Simulation summary

Q: What does MACE-MPA-0 (machine-learned potential) give for LiAs3O8 (No. 12)?
A: The modulus of rigidity (Hill average) is 32.92 GPa, the VRH Young's modulus is 79.90 GPa, the Poisson's ratio (Voigt–Reuss–Hill average) is 0.213, the longitudinal sound velocity vl (polycrystalline) is 4.760 km/s, the polycrystalline transverse sound velocity is 2.873 km/s and the Debye temperature (elastic) is 407.7 K.

Task: estimate the LDA result for C5FeTe5 (C2/c).
Answer: directional harmonic mean hole mass ⟨1/mh*⟩⁻¹ 0.614 m_e

Q: What does HSE06 give for MnIr3O8 (manganese iridium oxide) (No. 166) (+1% uniaxial strain along [11-20]) (remark: doubtful: the cells may be in different spin or electronic states, so their differences needn't come from the stated change)?
A: The max. atomic spin moment ms is 3.407 Bohr magnetons.

Task: estimate the PET-OMAD-S (machine-learned potential) result for the Hf-Pb compound Hf2Pb (No. 140).
Answer: heat of formation -0.02 eV per atom

Q: What does PBEsol give for the Lu-Pd-Ni compound Lu3PdNi2 (No. 123)?
A: The heat of formation is -0.59 eV per atom.

Q: What does PBEsol give for the Be-Zr-Ir-Al compound BeZrIrAl (No. 216) (remark: doubtful)?
A: The static dielectric constant ε0 is 53.5.

Task: estimate the r²SCAN+D3(BJ) result for C2H3CuClN (No. 11).
Answer: volume per atom 12.1 Å3/atom

Task: estimate the HSE06 result for CdNi5 (Cmmm).
Answer: magnetization M 0.63 Bohr magnetons per atom

Task: estimate the SevenNet-0 (machine-learned potential) result for the Mn-Co-Ni-Al compound Mn8CoNi3Al4 (No. 215) (+0.8% uniaxial strain along [110]).
Answer: volume per atom 12.0 Å3/atom

Task: estimate the r2SCAN result for Ba4PtSI2 (P2/m).
Answer: volume per atom 39.3 Å3/atom

Task: estimate the vdW-DF3-opt2 result for Rh2AuGe (rhodium gold germanide) (No. 225).
Answer: density of states within about 0.2 eV of the Fermi energy 0.626 states/eV per atom and Fermi velocity averaged over the Fermi surface 3.828 10⁵ m/s

Task: estimate the r2SCAN result for Hf2Ir2CoNiAl2 (P-4m2).
Answer: volume per atom 14.8 Å3/atom